Calculated properties

crystal & system & method & shortest nonbonded H···Se distance between adsorbate H and surface Se [Å] & maximum change in Hf–N bond length upon adsorption [Å] \\
\hline
Hf(NEtMe)4 adsorbed on a free monolayer of WSe2 & coverage 0.66 per nm², intact & r2SCAN+rVV10 & 3.04 & -0.020 \\